Computed values

tetragonal SrTiO₃ (#140), Ru_Ti defect, charge +2, spin 1, about C1 symmetry, nucleus: Sr with 12 O at 2.65 to 2.86 Å, 3.4 Å from the atom with the most spin; r2SCAN on HSE06 geometries (remark: some of the distortion may be the host's own); electric quadrupole coupling constant of strontium-87 10.2 MHz; Voronoi spin population of the atom 0.002 electrons